First-principles data

the FeCoSi (101̄0) surface (space group P6̄2m) (5.1 Å film) was studied in r2SCAN+SOC (remark: doubtful), where its work function equals 4.44 eV.

the RbPS₃ (110) surface (space group Immm) (16.1 Å film) was studied in HSE06, where its mean distance to the nearest neighbour equals 2.310 Å, its distance between the film's outermost nuclei equals 13.56 Å and its shortest distance between two atoms equals 1.969 Å.

Fe₂Bi₃SbF₁₆ (space group Cm) was studied in PBEsol, where its largest spin moment on one atom equals 3.441 μB and its energy of mixing from FeBi2F8 and FeSb2F8 in the C2/m structure equals 5.889 meV/atom.

Within AM05, Nb substituting for Ge in chalcopyrite ZnGeP2 (space group I-42d) (1 in 8) is found to have a net spin moment of the cell of 0.995 μB and a largest spin moment on one atom of 0.627 μB.

Within r2SCAN+D3(BJ), As_S (site 3 of 7) in ZrSn₃S₇Se (space group P1) (1 in 14) is found to have a net spin moment of the cell of 1 μB and a largest spin moment on one atom of 0.422 μB.

Within r2SCAN+SOC, Te_Ge⁰ in AgCuHgGeTe₄ (space group I4̄) (32-atom cell, from the pure elements) (remark: doubtful: it includes the strain energy of another functional's geometry) is found to have a defect formation energy of 1.44 eV.

Within vdW-DF-C09, the RhPt₅Pd₄ (110) surface (space group P4/mmm) (3.9 Å film) (remark: doubtful: it includes the strain energy of another functional's geometry) is found to have a surface energy of 2.55 J/m².

the MgPt₈ (110) surface (space group I4/mmm) (5.9 Å film) was studied in HISS, where its work function equals 5.55 eV.

Within HSE06, Zr_Hf in HfPd₆Al (space group P4/mmm) (1 in 4) is found to have a substitution energy of 0.11 eV.

The (110) surface of TiVRhGa (space group F-43m) (4.3 Å film) was studied in r2SCAN, where its mean distance to the nearest neighbour equals 2.476 Å, its distance between the film's outermost nuclei equals 2.332 Å and its shortest distance between two atoms equals 2.381 Å.

A (010) film of MgHgS₂ (about 9 Å thick (on the ordered crystal's own axes), with Cd for the outermost Hg) was studied in PBEsol+U, where its electron affinity equals 4.50 eV.

Cu_Zr (4-fold site) in Zr₃GeO₈ (space group I4̄2m) (1 in 12) was studied in HSE06, where its lattice constant a equals 4.997 Å, its lattice constant c equals 10.50 Å, its mean distance from the doped site to its 4 nearest neighbours equals 1.858 Å and its change in volume per atom equals 0.219 %.